| formula | case | functional | remark | areal density of contacts from the film's Zr to the electrode's Ni [per nm²] | shortest length of contacts from the film's Zr to the electrode's Ni [Å] | mean length of contacts from the film's Zr to the electrode's Ni [Å] | areal density of contacts from the film's Zr to the electrode's Al [per nm²] | shortest length of contacts from the film's Zr to the electrode's Al [Å] | mean length of contacts from the film's Zr to the electrode's Al [Å] |
|---|---|---|---|---|---|---|---|---|---|
| a shorted capacitor of tetragonal (P4mm) PbZr0.5Ti0.5O3 (001) between Ni-ended NiAl(001) electrodes | 17 cation planes thick, ending in (Zr,Ti)O2, ordered alloy, CsCl-type NiAl strained to fit the film, abrupt single-domain model, at the interface that the polarization points toward | r²SCAN+rVV10 | not checked against measurements | 12.6 | 2.68 | 2.68 | 3.1 | 3.08 | 3.08 |